DFT-r2SCAN predicts that Y2CuGa [P4/mmm] has a Drude plasma frequency of 3.97 eV, a v$_{F}$,rms of 4.66 ×10⁵ m/s, a ρλ of 15.5 ×10⁻¹⁶ Ω m², a ħω_p,min of 3.86 eV, a maximum Drude plasma frequency of 4.02 eV and a ρλ product along the best axis of 15.3 ×10⁻¹⁶ Ω m². DFT-r2SCAN predicts that Hf2ZnGa3 [Cmmm] has a Drude plasma frequency of 5.08 eV, a v$_{F}$,rms of 6.96 ×10⁵ m/s, a ρλ of 13.6 ×10⁻¹⁶ Ω m², a ħω_p,min of 4.34 eV, a maximum Drude plasma frequency of 5.86 eV and a ρλ product along the best axis of 10.1 ×10⁻¹⁶ Ω m². DFT-r2SCAN predicts that Na$_{2}$Cr$_{2}$As$_{2}$H [No. 139] has a Drude plasma frequency of 2.76 eV, a v$_{F}$,rms of 6.72 ×10⁵ m/s, a ρλ of 43.5 ×10⁻¹⁶ Ω m², a ħω_p,min of 0.05 eV, a maximum Drude plasma frequency of 3.38 eV and a ρλ product along the best axis of 29.0 ×10⁻¹⁶ Ω m². DFT-r2SCAN predicts that SrMg$_{3}$Rh [No. 221] has a Drude plasma frequency of 4.73 eV, a v$_{F}$,rms of 6.21 ×10⁵ m/s and a ρλ of 15.7 ×10⁻¹⁶ Ω m². DFT-r2SCAN gives Ca$_{4}$La$_{2}$As$_{3}$O$_{2}$ [No. 139] a Drude plasma frequency of 2.07 eV, a v$_{F}$,rms of 3.64 ×10⁵ m/s, a ρλ of 44.8 ×10⁻¹⁶ Ω m², a ħω_p,min of 0.13 eV, a maximum Drude plasma frequency of 2.53 eV and a ρλ product along the best axis of 29.9 ×10⁻¹⁶ Ω m². DFT-r2SCAN predicts that Li3CrV2Se6 [C2/m] has a Drude plasma frequency of 0.77 eV, a v$_{F}$,rms of 1.33 ×10⁵ m/s, a ρλ of 128 ×10⁻¹⁶ Ω m², a ħω_p,min of 0.43 eV, a maximum Drude plasma frequency of 1.13 eV and a ρλ product along the best axis of 74.8 ×10⁻¹⁶ Ω m². DFT-r2SCAN gives Ta$_{2}$NbAl$_{2}$ [No. 127] a Drude plasma frequency of 3.69 eV, a v$_{F}$,rms of 5.38 ×10⁵ m/s, a ρλ of 20.1 ×10⁻¹⁶ Ω m², a ħω_p,min of 2.93 eV, a maximum Drude plasma frequency of 4.87 eV and a ρλ product along the best axis of 11.5 ×10⁻¹⁶ Ω m². DFT-r2SCAN gives YInSn$_{2}$ [No. 139] a Drude plasma frequency of 5.58 eV, a v$_{F}$,rms of 8.99 ×10⁵ m/s, a ρλ of 15.2 ×10⁻¹⁶ Ω m², a ħω_p,min of 4.90 eV, a maximum Drude plasma frequency of 5.89 eV and a ρλ product along the best axis of 14.4 ×10⁻¹⁶ Ω m². r²SCAN+rVV10 gives La$_{8}$As$_{4}$Se$_{3}$S [No. 166] a Drude plasma frequency of 3.96 eV, a v$_{F}$,rms of 6.73 ×10⁵ m/s and a ρλ of 21.9 ×10⁻¹⁶ Ω m². DFT-r2SCAN gives Mn2FeB2 [Cmmm] a Drude plasma frequency of 4.29 eV, a v$_{F}$,rms of 3.86 ×10⁵ m/s, a ρλ of 11.6 ×10⁻¹⁶ Ω m², a ħω_p,min of 3.99 eV, a maximum Drude plasma frequency of 4.49 eV and a ρλ product along the best axis of 10.7 ×10⁻¹⁶ Ω m². DFT-r2SCAN predicts that ScMn4P2 [P42/mnm] has a Drude plasma frequency of 1.96 eV, a v$_{F}$,rms of 2.02 ×10⁵ m/s, a ρλ of 28.3 ×10⁻¹⁶ Ω m², a ħω_p,min of 1.70 eV, a maximum Drude plasma frequency of 2.08 eV and a ρλ product along the best axis of 25.2 ×10⁻¹⁶ Ω m². DFT-r2SCAN gives CaZnIn2 [Cmcm] a Drude plasma frequency of 4.53 eV, a v$_{F}$,rms of 7.60 ×10⁵ m/s, a ρλ of 19.2 ×10⁻¹⁶ Ω m², a ħω_p,min of 4.45 eV, a maximum Drude plasma frequency of 4.68 eV and a ρλ product along the best axis of 17.7 ×10⁻¹⁶ Ω m². DFT-r2SCAN predicts that Sc$_{6}$CoRh$_{5}$ [No. 65] has a Drude plasma frequency of 3.47 eV, a v$_{F}$,rms of 5.38 ×10⁵ m/s, a ρλ of 23.8 ×10⁻¹⁶ Ω m², a ħω_p,min of 3.41 eV, a maximum Drude plasma frequency of 3.57 eV and a ρλ product along the best axis of 23.0 ×10⁻¹⁶ Ω m². DFT-r2SCAN gives Ti$_{4}$NbGa$_{3}$ [No. 140] a Drude plasma frequency of 2.48 eV, a v$_{F}$,rms of 2.45 ×10⁵ m/s, a ρλ of 23.0 ×10⁻¹⁶ Ω m², a ħω_p,min of 1.84 eV, a maximum Drude plasma frequency of 3.42 eV and a ρλ product along the best axis of 15.0 ×10⁻¹⁶ Ω m². DFT-r2SCAN predicts that Pd8CuSi2 [Immm] has a Drude plasma frequency of 4.20 eV, a v$_{F}$,rms of 5.13 ×10⁵ m/s, a ρλ of 15.9 ×10⁻¹⁶ Ω m², a ħω_p,min of 3.97 eV, a maximum Drude plasma frequency of 4.59 eV and a ρλ product along the best axis of 14.4 ×10⁻¹⁶ Ω m². DFT-r2SCAN gives Sc$_{3}$RuAg$_{2}$ [No. 123] a Drude plasma frequency of 4.74 eV, a v$_{F}$,rms of 5.18 ×10⁵ m/s, a ρλ of 12.2 ×10⁻¹⁶ Ω m², a ħω_p,min of 4.53 eV, a maximum Drude plasma frequency of 5.12 eV and a ρλ product along the best axis of 10.4 ×10⁻¹⁶ Ω m². DFT-r2SCAN gives Ti$_{4}$CrBi$_{2}$ [No. 140] a Drude plasma frequency of 1.64 eV, a v$_{F}$,rms of 2.92 ×10⁵ m/s, a ρλ of 57.2 ×10⁻¹⁶ Ω m², a ħω_p,min of 1.17 eV, a maximum Drude plasma frequency of 2.32 eV and a ρλ product along the best axis of 28.5 ×10⁻¹⁶ Ω m². DFT-r2SCAN gives Fe$_{4}$Ni [No. 69] a Drude plasma frequency of 6.55 eV, a v$_{F}$,rms of 4.98 ×10⁵ m/s, a ρλ of 7.42 ×10⁻¹⁶ Ω m², a ħω_p,min of 6.11 eV, a maximum Drude plasma frequency of 6.82 eV and a ρλ product along the best axis of 6.05 ×10⁻¹⁶ Ω m². DFT-r2SCAN predicts that CoNi2Ga6 [P-3m1] has a Drude plasma frequency of 5.92 eV, a v$_{F}$,rms of 6.48 ×10⁵ m/s, a ρλ of 9.75 ×10⁻¹⁶ Ω m², a ħω_p,min of 5.74 eV, a maximum Drude plasma frequency of 6.00 eV and a ρλ product along the best axis of 9.43 ×10⁻¹⁶ Ω m². DFT-r2SCAN gives Zr$_{6}$NiIr$_{5}$ [No. 71] a Drude plasma frequency of 4.49 eV, a v$_{F}$,rms of 4.77 ×10⁵ m/s, a ρλ of 12.3 ×10⁻¹⁶ Ω m², a ħω_p,min of 3.56 eV, a maximum Drude plasma frequency of 5.70 eV and a ρλ product along the best axis of 7.60 ×10⁻¹⁶ Ω m². DFT-r2SCAN predicts that Y$_{2}$Ga$_{3}$Si [No. 25] has a Drude plasma frequency of 4.07 eV, a v$_{F}$,rms of 6.54 ×10⁵ m/s, a ρλ of 20.3 ×10⁻¹⁶ Ω m², a ħω_p,min of 3.66 eV, a maximum Drude plasma frequency of 4.43 eV and a ρλ product along the best axis of 17.4 ×10⁻¹⁶ Ω m². DFT-r2SCAN gives La3Mg3Ir [Fd-3m] a Drude plasma frequency of 1.92 eV, a v$_{F}$,rms of 2.30 ×10⁵ m/s and a ρλ of 32.8 ×10⁻¹⁶ Ω m². DFT-r2SCAN gives Co$_{2}$ZnC [No. 166] a Drude plasma frequency of 2.82 eV, a v$_{F}$,rms of 2.95 ×10⁵ m/s, a ρλ of 19.0 ×10⁻¹⁶ Ω m², a ħω_p,min of 2.08 eV, a maximum Drude plasma frequency of 3.12 eV and a ρλ product along the best axis of 15.2 ×10⁻¹⁶ Ω m². DFT-r2SCAN gives Fe$_{3}$Pt$_{12}$Cu [No. 123] a Drude plasma frequency of 5.09 eV, a v$_{F}$,rms of 4.44 ×10⁵ m/s, a ρλ of 10.1 ×10⁻¹⁶ Ω m², a ħω_p,min of 4.69 eV, a maximum Drude plasma frequency of 5.28 eV and a ρλ product along the best axis of 9.23 ×10⁻¹⁶ Ω m². DFT-r2SCAN predicts that Sc5As2Se [Pnma] has a Drude plasma frequency of 1.78 eV, a v$_{F}$,rms of 1.96 ×10⁵ m/s, a ρλ of 31.6 ×10⁻¹⁶ Ω m², a ħω_p,min of 1.36 eV, a maximum Drude plasma frequency of 2.31 eV and a ρλ product along the best axis of 20.3 ×10⁻¹⁶ Ω m². DFT-r2SCAN predicts that YIrGa$_{3}$ [No. 221] has a Drude plasma frequency of 2.98 eV, a v$_{F}$,rms of 3.69 ×10⁵ m/s and a ρλ of 23.0 ×10⁻¹⁶ Ω m². DFT-r2SCAN gives NbAuZn$_{2}$ [No. 123] a Drude plasma frequency of 5.61 eV, a v$_{F}$,rms of 7.53 ×10⁵ m/s, a ρλ of 12.5 ×10⁻¹⁶ Ω m², a ħω_p,min of 4.80 eV, a maximum Drude plasma frequency of 5.97 eV and a ρλ product along the best axis of 10.9 ×10⁻¹⁶ Ω m². DFT-r2SCAN predicts that SrPd$_{4}$Sn$_{2}$ [No. 136] has a Drude plasma frequency of 4.21 eV, a v$_{F}$,rms of 4.70 ×10⁵ m/s, a ρλ of 14.6 ×10⁻¹⁶ Ω m², a ħω_p,min of 3.79 eV, a maximum Drude plasma frequency of 4.93 eV and a ρλ product along the best axis of 13.0 ×10⁻¹⁶ Ω m². DFT-r2SCAN predicts that IrPt$_{2}$Zn$_{3}$ [No. 65] has a Drude plasma frequency of 5.53 eV, a v$_{F}$,rms of 10.2 ×10⁵ m/s, a ρλ of 17.5 ×10⁻¹⁶ Ω m², a ħω_p,min of 5.30 eV, a maximum Drude plasma frequency of 5.67 eV and a ρλ product along the best axis of 16.6 ×10⁻¹⁶ Ω m². DFT-r2SCAN predicts that Ce$_{5}$Si$_{3}$ [No. 193] has a Drude plasma frequency of 1.46 eV, a v$_{F}$,rms of 1.44 ×10⁵ m/s, a ρλ of 38.8 ×10⁻¹⁶ Ω m², a ħω_p,min of 1.02 eV, a maximum Drude plasma frequency of 2.07 eV and a ρλ product along the best axis of 20.6 ×10⁻¹⁶ Ω m². DFT-r2SCAN gives FePd$_{6}$Ga [No. 123] a Drude plasma frequency of 4.57 eV, a v$_{F}$,rms of 4.18 ×10⁵ m/s, a ρλ of 12.2 ×10⁻¹⁶ Ω m², a ħω_p,min of 4.51 eV, a maximum Drude plasma frequency of 4.59 eV and a ρλ product along the best axis of 12.0 ×10⁻¹⁶ Ω m². DFT-r2SCAN gives Ag$_{5}$ZnGa$_{2}$ [No. 71] a Drude plasma frequency of 6.79 eV, a v$_{F}$,rms of 10.5 ×10⁵ m/s, a ρλ of 11.7 ×10⁻¹⁶ Ω m², a ħω_p,min of 5.77 eV, a maximum Drude plasma frequency of 7.37 eV and a ρλ product along the best axis of 10.1 ×10⁻¹⁶ Ω m².